At the DFT (r2SCAN) level, Rh3NiGa2 (110) [P4/mmm] (film 4.2 angstroms in thickness) (remark: doubtful) shows a density of states within about 0.2 eV of the Fermi energy of 0.622 states/eV per atom. At the DFT (r2SCAN) level, BaMgAg2In2 [P-3m1] shows a density of states within about 0.4 eV of the Fermi energy of 0.454 states/eV per atom. At the DFT (PBEsol) level, a neutral V_Al center (site 3 of 4) in GaAl7N8 [Fmm2] (vs. pure elements, 48 atoms/cell) shows a formation enthalpy of 8.24 eV. Experimentally, Co2FeSi (Fm-3m) has a = 5.66 Å (L2_1, single crystal, Laue diffraction). According to DFT (r2SCAN), Co2FeSi [Fm-3m] has a lattice constant a of 5.598 Å. According to DFT (r2SCAN), Pt2BiSbAs2 [P2_1] has a density of states within about 0.4 eV of the Fermi energy of 0.161 states/eV per atom and an excess enthalpy over a mechanical mixture of P213 PtSbAs and P213 PtBiAs of 7.824 meV per atom. According to DFT (r2SCAN), a Ta_Al center (13-fold site) in Fe3Al2Si3 [P-1] (1/8 substitution) (remark: doubtful) has a substitution energy E_sub of 1.42 eV. At the r2SCAN+SOC level, the (010) surface of La3Al3Si [Imm2] (8.8 Å film) shows a density of states within about 0.2 eV of the Fermi energy of 0.839 states/eV per atom. According to HSE03, GaAl2BP4 (11-20) [P3m1] (film 3.7 angstroms in thickness) has an ionization energy of 5.61 eV. According to HSE12s, Nb2Te3 (010) [P2_1/m] (film 5.4 angstroms in thickness) (remark: doubtful: this k-mesh is coarse for a metal) has an electron affinity of 4.39 eV. At the DFT-LDA level, Si substituting for As (site 3 of 5) in In3Al3PAs5 [Pm] (1 in 10) (remark: doubtful) shows a net spin magnetisation per cell of 0.162 μ_B and a largest on-site spin moment of 0.056 μ_B. According to SG4, Zr5Mo [P-1] has a calculated VBM–CBM gap of 0.00 eV. At the r2SCAN+SOC level, Hf3Al2 (100) [P4_2/mnm] (film 7.5 angstroms in thickness) shows a calculated VBM–CBM gap of 0.00 eV. According to DFT (r2SCAN), a Ge_Ga center in Ba2Pt3Ga [Pmm2] (1/4 substitution) has a density of states within about 0.4 eV of the Fermi energy of 0.468 states/eV per atom. At the r2SCAN-L level, Ta2InSe2S2 [Imm2] shows a density of states within about 0.2 eV of the Fermi energy of 0.386 states/eV per atom. At the hybrid DFT (HSE06) level, LaPdNiSb2 (100) [P4/nmm] (film 9.1 angstroms in thickness) shows an E_vac − EF of 4.10 eV. According to DFT (PBEsol), VSnO4 (100) [I4_1md] (film 9.8 angstroms in thickness) has a calculated VBM–CBM gap of 0.00 eV. In the lab, MgSiO3 (enstatite, Pbca) shows a band gap of 8.8 eV (300 K, normal-incidence specular reflectance). According to r2SCAN+SOC, MgSiO3 post-perovskite [Cmcm] has a calculated maximum gap around the Fermi energy of 6.059 eV and a calculated energy gap between occupied and unoccupied states of 6.059 eV. At the hybrid DFT (HSE06) level, a S_Br center in LiBrF4 [I-4] (12.5% S substitution) shows a calculated maximum gap around the Fermi energy of 3.496 eV, a calculated energy gap between occupied and unoccupied states of 3.496 eV, a net spin magnetisation per cell of 1 μ_B and a largest on-site spin moment of 0.339 μ_B. At the DFT (r2SCAN) level, a neutral Bi-on-P antisite in Ba4PBiO [I4mm] (35-atom cell) shows a calculated maximum gap around the Fermi energy of 0.891 eV and a calculated energy gap between occupied and unoccupied states of 0.891 eV. According to hybrid DFT (HSE06), Al5P2As2Sb (010) [Cm] (film 4.0 angstroms in thickness) has an ionization energy of 6.10 eV. At the MS1 level, ThCuAsO [P4/nmm] shows a calculated VBM–CBM gap of 0.00 eV. At the hybrid DFT (HSE06) level, an O_S center (site 1 of 2) in Ag2HgSnS3Se [Cm] (1/12 substitution) shows a calculated maximum gap around the Fermi energy of 0.702 eV and a calculated energy gap between occupied and unoccupied states of 0.702 eV. At the MS-B86bl level, a neutral V_Co center in ScCoPdAl [F-43m] (vs. pure elements, 32 atoms/cell) (remark: doubtful: it includes the strain energy of another functional's geometry) shows a formation enthalpy of 0.78 eV. According to hybrid DFT (HSE06), a sheet of HgPH3 [P21/m] (2 layers) has a freestanding-film absorptance A(589 nm) of 0.000 % and a freestanding-film absorptance A(193 nm) of 10.72 %.